Calculated properties

When the Sr₄Hf₃O₁₀ member of the Ruddlesden-Popper homologous series (epitaxial (001) film at +2% misfit strain, P21/c symmetry, axes referred to the undistorted Ruddlesden-Popper cell, a ≤ b) is calculated with DFT (LDA) (remark: the same calculation in r2SCAN+rVV10 missed its lab check; the Ruddlesden-Popper cell can't hold tilts that may lower it; r2SCAN+rVV10 missed a lab check of how strain shifts anatase's soft mode), the soft TO mode frequency for E ∥ a is 109 cm⁻¹, the soft-mode frequency (E ∥ b) is 109 cm⁻¹, the c-axis soft-mode frequency is 144 cm⁻¹, the soft-mode fraction of the ionic dielectric constant along a is 0.31, the relative weight of the soft mode in the phonon part of the permittivity (E ∥ b) is 0.31 and the soft-mode fraction of the ionic dielectric tensor component ε_ion,cc is 0.13. When vacancy-containing BaZrO₃ perovskite (1 Ba-site and 1 O-site vacancy in 8 formula units) (minimum-energy configuration among those tried, full stress relaxation, space group 38, pseudocubic axes a ≤ b ≤ c) is calculated with DFT (LDA) (remark: the same calculation in r2SCAN+rVV10 missed its lab check), the soft TO mode frequency for E ∥ a is 203 cm⁻¹, the soft-mode frequency (E ∥ b) is 203 cm⁻¹, the c-axis soft-mode frequency is 93 cm⁻¹, the soft-mode fraction of the ionic dielectric constant along a is 0.12, the relative weight of the soft mode in the phonon part of the permittivity (E ∥ b) is 0.12 and the soft-mode fraction of the ionic dielectric tensor component ε_ion,cc is 0.24. We ran DFT (LDA) on a (100) superlattice of anatase TiO2 and SnO2 (3 and 1 cation planes in turn, stress-free, space group Pmma, the ideal anatase cell's axes) (remark: the same calculation in r2SCAN+rVV10 missed its lab check) and found that its soft TO mode frequency for E ∥ a is 140 cm⁻¹, its soft-mode frequency (E ∥ b) is 43 cm⁻¹, its c-axis soft-mode frequency is 314 cm⁻¹, its soft-mode fraction of the ionic dielectric constant along a is 0.44, its relative weight of the soft mode in the phonon part of the permittivity (E ∥ b) is 0.15 and its soft-mode fraction of the ionic dielectric tensor component ε_ion,cc is 0.49. We ran r2SCAN+rVV10 on anatase TiO₂ co-doped with 1 Nd and 1 Ta on Ti sites per 16 formula units (minimum-energy configuration among those examined, symmetry P1, at zero applied stress, ideal anatase axes ordered a ≤ b) (remark: this method missed its lab check; functionals disagree on whether it's polar; the cell is polar, so this may be a frozen ferroelectric's response) and found that its soft TO mode frequency for E ∥ a is 265 cm⁻¹, its soft-mode frequency (E ∥ b) is 249 cm⁻¹, its c-axis soft-mode frequency is 299 cm⁻¹, its soft-mode fraction of the ionic dielectric constant along a is 0.29, its relative weight of the soft mode in the phonon part of the permittivity (E ∥ b) is 0.34 and its soft-mode fraction of the ionic dielectric tensor component ε_ion,cc is 0.25. When perovskite PbTiO₃:Zr (2 Zr_Ti per 8 f.u.) (one quasirandom cell at its zero-stress lattice parameters, P4mm space group, pseudocubic axes ordered a ≤ b ≤ c) is calculated with DFT-PBEsol (remark: the same calculation in r2SCAN+rVV10 missed its lab check; functionals give different forms of the perovskite cell; the cell is polar, so this may be a frozen ferroelectric's response), the soft TO mode frequency for E ∥ a is 74 cm⁻¹, the soft-mode frequency (E ∥ b) is 74 cm⁻¹, the c-axis soft-mode frequency is 145 cm⁻¹, the soft-mode fraction of the ionic dielectric constant along a is 0.61, the relative weight of the soft mode in the phonon part of the permittivity (E ∥ b) is 0.61 and the soft-mode fraction of the ionic dielectric tensor component ε_ion,cc is 0.16. We ran DFT (LDA) on a (001) superlattice of perovskite BaTiO3 and BaSnO3 (3 and 1 cation planes in turn, stress-free, space group Amm2, pseudocubic axes a ≤ b) (remark: the same calculation in r2SCAN+rVV10 missed its lab check; the cell is polar, so this may be a frozen ferroelectric's response; its symmetry isn't settled) and found that its soft TO mode frequency for E ∥ a is 169 cm⁻¹, its soft-mode frequency (E ∥ b) is 169 cm⁻¹, its c-axis soft-mode frequency is 156 cm⁻¹, its soft-mode fraction of the ionic dielectric constant along a is 0.13, its relative weight of the soft mode in the phonon part of the permittivity (E ∥ b) is 0.13 and its soft-mode fraction of the ionic dielectric tensor component ε_ion,cc is 0.22. We ran DFT-PBEsol on a (100) superlattice of anatase TiO2 and SiO2 (3 and 1 cation planes in turn, stress-free, space group Pmma, the ideal anatase cell's axes) (remark: the same calculation in r2SCAN+rVV10 missed its lab check) and found that its soft TO mode frequency for E ∥ a is 239 cm⁻¹, its soft-mode frequency (E ∥ b) is 253 cm⁻¹, its c-axis soft-mode frequency is 189 cm⁻¹, its soft-mode fraction of the ionic dielectric constant along a is 0.28, its relative weight of the soft mode in the phonon part of the permittivity (E ∥ b) is 0.58 and its soft-mode fraction of the ionic dielectric tensor component ε_ion,cc is 0.11. We ran DFT-PBEsol on rutile-structured TiO₂ with Ti-site co-substitution of 3 Sb and 1 Li per 16-f.u. supercell (space group C2, lowest-energy configuration sampled, fully relaxed at zero pressure, a ≤ b in the parent rutile frame) (remark: the same calculation in r2SCAN+rVV10 missed its lab check; the rutile cell can't hold a distortion that may lower it; its symmetry isn't settled; undoped rutile TiO2 comes out much too soft) and found that its soft TO mode frequency for E ∥ a is -15 cm⁻¹, its soft-mode frequency (E ∥ b) is -15 cm⁻¹, its c-axis soft-mode frequency is 87 cm⁻¹, its soft-mode fraction of the ionic dielectric constant along a is 0.95, its relative weight of the soft mode in the phonon part of the permittivity (E ∥ b) is 0.96 and its soft-mode fraction of the ionic dielectric tensor component ε_ion,cc is 0.22. When K/Nb co-doped perovskite BaTiO₃ (1 K_Ba + 1 Nb_Ti per 8 f.u.) (single SQS, zero stress, space group Cm, pseudocubic a ≤ b ≤ c) is calculated with DFT (LDA) (remark: the same calculation in r2SCAN+rVV10 missed its lab check; the cell is polar, so this may be a frozen ferroelectric's response), the soft TO mode frequency for E ∥ a is 153 cm⁻¹, the soft-mode frequency (E ∥ b) is 162 cm⁻¹, the c-axis soft-mode frequency is 162 cm⁻¹, the soft-mode fraction of the ionic dielectric constant along a is 0.22, the relative weight of the soft mode in the phonon part of the permittivity (E ∥ b) is 0.16 and the soft-mode fraction of the ionic dielectric tensor component ε_ion,cc is 0.16.